First-principles data

DFT-PBEsol run on Mn2C (space group #140) finished: net moment = 0.19 μB/atom
DFT (LDA) run on PdNi2Ga (space group P4/mmm) finished: net moment = 0.15 μB/atom
DFT-r2SCAN run on LaMnFeGe2 (space group #119), in the unit cell of LaMnFeSi2 (remark: doubtful: a control may not isolate what it is meant to, or may not be quite as described) finished: net moment = 1.19 μB/atom
DFT-HSE06 run on CoPd2In2 (space group P3m1) finished: net moment = 0.41 μB/atom
WC run on CrIrAu2 (space group P4/mmm) finished: net moment = 0.81 μB/atom
AM05 run on Fe2Co (space group #139), under 8 GPa finished: net moment = 2.28 μB/atom
AM05+U run on VTl2F4 (space group I4/mmm) finished: net moment = 0.43 μB/atom
DFT-HSE06 run on Ni2Cu (space group P-3m1) finished: net moment = 0.54 μB/atom
DFT-r2SCAN run on anti-ThCr2Si2-type Er2BiO2 finished: net moment = 1.13 μB/atom
DFT (LDA) run on Ti2CuPd5 (space group #139), -2.4% equibiaxial strain in (001) finished: net moment = 0.09 μB/atom
TASK run on VCo3Al2 (space group P4/mmm), -1.2% uniaxial strain along [001] finished: net moment = 0.38 μB/atom
DFT-PBEsol run on GdZnAsO (space group #166) finished: net moment = 1.75 μB/atom
DFT-r2SCAN run on MoRu3Co2 (space group #187) finished: net moment = 0.63 μB/atom
DFT (LDA) run on PtMnTe4 (space group #10) (remark: not the ground state) finished: net moment = 0.47 μB/atom
DFT-r2SCAN run on Co2Ni4AlGe5 (space group #139) finished: net moment = 0.15 μB/atom
DFT-HSE06 run on FeBiO4 (space group #65) finished: net moment = 0.83 μB/atom
DFT-PBEsol run on MnRh2Sb (space group #225), in the unit cell of MnCo2Sb finished: net moment = 1.07 μB/atom
DFT (LDA) run on ZrMnCoGe (space group F-43m), on the lattice of TiMnCoGe finished: net moment = 0.00 μB/atom
r²SCAN+rVV10 run on TiMnTe4 (space group #164), under 1.5 GPa finished: net moment = 0.51 μB/atom
v2-sregTM run on ScMnAu4 (space group #123) finished: net moment = 0.65 μB/atom
DFT-HSE06 run on PtNi5 (space group #187) (remark: doubtful: the cell isn't fully relaxed) finished: net moment = 0.98 μB/atom
WC run on LaMnFePb2 (space group #119) (remark: not the ground state) finished: net moment = 1.27 μB/atom
DFT-HSE06 run on MgFeO2 (space group #141) finished: net moment = 1.00 μB/atom
r²SCAN+SOC run on YTiS (space group #129) finished: net moment = 0.28 μB/atom